Within DD-PBE0, a-InGaZnO (In:Ga:Zn = 1:3:6) with one O atom replaced by Cl (O site originally coordinated by two Ga at 1.82 and 1.83 Å and one Zn at 1.98 Å) (remark: a learned potential made the glass; not checked against measurements; one site in one model; includes a lasting rearrangement of the glass) is found to have a Fermi level, counted upwards from the conduction band minimum, at which the ion takes two electrons and parts into a neutral O vacancy and a distant ion (charge +1) of -0.52 eV. substitutional Cl at the O site in low-density amorphous InGaZnO4 (ρ = 5.24 g/cm³) (at an O site with original Ga–O bonds of 1.86 and 1.90 Å and Zn–O bonds of 2.03 and 2.27 Å) was studied in HISS (remark: a learned potential made the glass; not checked against measurements; one site in one model; it settled at another place or with other bonds; includes a lasting rearrangement of the glass), where its Fermi level, counted upwards from the conduction band minimum, at which the ion takes two electrons and parts into a neutral O vacancy and a distant ion (charge +1) equals 0.26 eV. Within HISS, F on O's site in amorphous Ga-Zn oxide (Ga:Zn = 2:1) (at an O site originally bonded to Ga at 1.85 Å, Ga at 2.03 Å, Zn at 2.12 Å, Zn at 2.15 Å) (remark: a learned potential made the glass; not checked against measurements; one site in one model) is found to have a Fermi level, counted upwards from the conduction band minimum, at which the ion takes two electrons and parts into a neutral O vacancy and a distant ion (charge +1) of 0.06 eV.